Computed values

[r2SCAN] tetragonal Hf5Fe4Zn (P4/mmm): spin wave (SW) bandwidth WSW = 363 meV, maximum magnon velocity = 29 km s⁻¹
[r2SCAN] orthorhombic NbCoNi (Cmcm): Curie–Weiss temperature = -330 K
[r2SCAN] ilmenite-type MgSnO3 (R-3): m* (hole polaron) = 8.1 m₀
[r2SCAN] hexagonal PdTa4S8 (P6_3/mmc): elastic constant C44 = 23.5 GPa
[r2SCAN] orthorhombic ScIrZn (Cmcm): EFG Vzz (Ir) = 17.6 ×10²¹ V/m², ηQ(Ir) = 0.66
[HSE06 + spin-orbit coupling] orthorhombic Y3Pd2Si3 (Cmcm): intrinsic a-axis thermopower at room temperature = 6 μV/K
[r2SCAN + spin-orbit coupling] orthorhombic YFeSn3 (Amm2): μ_orb of Y (spins ∥ b) = 0.002 μ_B, yttrium orbital moment m_orb for S ∥ c = -0.003 μ_B
[CCSD(T) embedded in RPA+] rocksalt NaH, Schottky vacancy pair (remark: The program warned of coarse_exchange_mesh and cutoff_below_recommended; not checked against measurements): energy of formation as dissociated, fully charged defects = 2.04 eV